Hg5Cd3O8 (P1) was studied in r2SCAN+D3(BJ), where its me* equals 1.07 m0. Within MACE-MPA-0 (machine-learned potential), In3AgSb2Se2 (P-4m2) is found to have a wavenumber of the lowest-lying optical phonon at the Brillouin zone centre (negative if imaginary) of 30.72 1/cm. InAlSi2S6 (P312) was studied in rev-vdW-DF2, where its incompressibility equals 38 GPa. MnLa2O4 (Cmce) (constrained to the La2CuO4 lattice) was studied in PBEsol, where its total magnetic moment per atom equals 0.51 μ_B/atom.